Formula  Symmetry  Functional  DOS within ~0.4 eV of EF [states/eV per atom]
Zr6MnIn2  P-62m, No. 189  r²SCAN  1.012